compound	space group	case	functional	electron mobility from full matrix elements [cm²/(V s)]
WSe2	P-6m2	carriers: electrons	full matrix elements in PBEsol, on HSE06's bands	820